Calculations on B at the symmetric Σ5 (210)[001] tilt GB in W (bcc) (substituted for W, areal solute concentration 1.11 atoms/nm²) with r2SCAN + Landauer transport (remark: this method missed its lab check on pure metals' clean boundaries; the solute changed the boundary's structure; the functionals differ widely on the added resistance; may not be converged) yield an added area-specific resistance vs. the undoped boundary of -0.070 fΩ m², a RA product of 1.35 fΩ m², a mean reflection coefficient for electrons of 53.4 % and a conductance per area from the Landauer formula of 0.3971 ×10¹⁵ S/m².

With LAK + Landauer transport, we obtain for Zn_Al substitutional defect at the θ-CuAl₂ (211) twin interface (1.36 solutes per nm² of boundary) (remark: the same calculation in r2SCAN missed its lab check on pure metals' clean boundaries; may include another fault beside the boundary; may not be converged) an added area-specific resistance vs. the undoped boundary of 0.036 fΩ m², a RA product of 0.984 fΩ m², a mean reflection coefficient for electrons of 47.8 % and a conductance per area from the Landauer formula of 0.4861 ×10¹⁵ S/m².

Calculations on Mg solute at the Al Σ5(210)[001] STGB (fcc) (substituted for Al, areal solute concentration 2.8 atoms/nm²) with r2SCAN + Landauer transport (remark: this method missed its lab check on pure metals' clean boundaries; may not be converged) yield an added area-specific resistance vs. the undoped boundary of 0.117 fΩ m², a RA product of 0.554 fΩ m², a mean reflection coefficient for electrons of 43.9 % and a conductance per area from the Landauer formula of 0.7924 ×10¹⁵ S/m².

With r2SCAN + Landauer transport, we obtain for intergranular Cl in hcp Ru (Σ7 (0001) twist boundary) (substituted for Ru, areal solute concentration 2.26 atoms/nm²) (remark: this method missed its lab check on pure metals' clean boundaries; the solute changed the boundary's structure; may not be converged) an added area-specific resistance vs. the undoped boundary of 0.031 fΩ m², a RA product of 0.658 fΩ m², a mean reflection coefficient for electrons of 52.6 % and a conductance per area from the Landauer formula of 0.7992 ×10¹⁵ S/m².

With PBEsol + Landauer transport, we obtain for Ti substituting for Ni at the Σ3 (111)[1-10] symmetric tilt grain boundary in CsCl-type NiAl (1.76 solute atoms per nm²) (remark: the same calculation in r2SCAN missed its lab check on pure metals' clean boundaries; may not be converged) an added area-specific resistance vs. the undoped boundary of 0.611 fΩ m², a RA product of 1.29 fΩ m², a mean reflection coefficient for electrons of 58.3 % and a conductance per area from the Landauer formula of 0.4520 ×10¹⁵ S/m².

Calculations on molybdenum replacing aluminum at a Σ5 (210)[001] symmetrical tilt boundary in CsCl-structured RuAl (2.51 solutes per nm² of boundary) with r2SCAN + Landauer transport (remark: this method missed its lab check on pure metals' clean boundaries; the solute hardly binds there; the solute's site lies off the boundary plane; may not be converged) yield an added area-specific resistance vs. the undoped boundary of 0.42 fΩ m², a RA product of 2.23 fΩ m², a mean reflection coefficient for electrons of 74.9 % and a conductance per area from the Landauer formula of 0.3362 ×10¹⁵ S/m².

Calculations on H at the symmetric Σ9 (221)[11̄0] tilt GB in Ir (fcc) (interstitial solute, areal density 4.51 nm⁻²) with LAK + Landauer transport (remark: the same calculation in r2SCAN missed its lab check on pure metals' clean boundaries; may not be converged) yield an added area-specific resistance vs. the undoped boundary of 0.054 fΩ m², a RA product of 0.728 fΩ m², a mean reflection coefficient for electrons of 58.4 % and a conductance per area from the Landauer formula of 0.8017 ×10¹⁵ S/m².

Calculations on Co at the Σ17 (410)[001] symmetric-tilt GB of fcc Cu (substituted for Cu, areal solute concentration 1.26 atoms/nm²) with r2SCAN + Landauer transport (remark: this method missed its lab check on pure metals' clean boundaries; the functionals differ widely on the added resistance; what a magnetic solute adds depends strongly on the functional; may not be converged) yield an added area-specific resistance vs. the undoped boundary of 0.006 fΩ m², a RA product of 0.135 fΩ m², a mean reflection coefficient for electrons of 13.3 % and a conductance per area from the Landauer formula of 0.9840 ×10¹⁵ S/m².

Calculations on Mn substituting for Ti at the (131) twin boundary in C54 TiSi₂ (coverage of 1.37 solute atoms per nm², with c the longest axis and a the shortest) with LDA + Landauer transport (remark: the same calculation in r2SCAN missed its lab check on pure metals' clean boundaries; what a magnetic solute adds depends strongly on the functional; the functionals differ on the solute's moment; may not be converged; its magnetic state is unsure) yield an added area-specific resistance vs. the undoped boundary of 0.010 fΩ m², a RA product of 1.95 fΩ m², a mean reflection coefficient for electrons of 54.9 % and a conductance per area from the Landauer formula of 0.2809 ×10¹⁵ S/m².

Calculations on (011)-twinned MnP-type NiSi with Ni replaced by Mn at the twin boundary (1.51 solutes per nm² of boundary) with r2SCAN + Landauer transport (remark: this method missed its lab check on pure metals' clean boundaries; what a magnetic solute adds depends strongly on the functional; the functionals differ on the solute's moment; may not be converged) yield an added area-specific resistance vs. the undoped boundary of 0.12 fΩ m², a RA product of 1.96 fΩ m², a mean reflection coefficient for electrons of 52.4 % and a conductance per area from the Landauer formula of 0.2680 ×10¹⁵ S/m².

Calculations on Mg at the Σ9 (221)[1-10] symmetric tilt grain boundary in fcc Rh (substituting for Rh, 2.31 solute atoms per nm²) with r2SCAN + Landauer transport (remark: this method missed its lab check on pure metals' clean boundaries; may not be converged) yield an added area-specific resistance vs. the undoped boundary of 0.112 fΩ m², a RA product of 0.516 fΩ m², a mean reflection coefficient for electrons of 53.8 % and a conductance per area from the Landauer formula of 1.043 ×10¹⁵ S/m².

Calculations on W replacing Sc at the Σ = 3 (112)[11̄0] symmetrical tilt grain boundary in Cu3Au-type Al₃Sc (0.61 solutes per nm² of boundary) with r2SCAN + Landauer transport (remark: this method missed its lab check on pure metals' clean boundaries; may not be converged) yield an added area-specific resistance vs. the undoped boundary of 0.11 fΩ m², a RA product of 1.89 fΩ m², a mean reflection coefficient for electrons of 51.5 % and a conductance per area from the Landauer formula of 0.2725 ×10¹⁵ S/m².

With r2SCAN + Landauer transport, we obtain for the bcc-Mo Σ17(530)[001] STGB (solute: Ta) (substituted for Mo, areal solute concentration 1.15 atoms/nm²) (remark: this method missed its lab check on pure metals' clean boundaries; may not be converged) an added area-specific resistance vs. the undoped boundary of 0.022 fΩ m², a RA product of 0.883 fΩ m², a mean reflection coefficient for electrons of 51.4 % and a conductance per area from the Landauer formula of 0.5820 ×10¹⁵ S/m².

Calculations on tantalum substituting for Si at the Σ5 (310)[001] symmetric tilt grain boundary in fluorite CoSi₂ (1.12 solutes per nm² of boundary) with PBEsol + Landauer transport (remark: the same calculation in r2SCAN missed its lab check on pure metals' clean boundaries; a lower structure may exist; may not be converged) yield an added area-specific resistance vs. the undoped boundary of 0.12 fΩ m², a RA product of 2.35 fΩ m², a mean reflection coefficient for electrons of 65.5 % and a conductance per area from the Landauer formula of 0.2791 ×10¹⁵ S/m².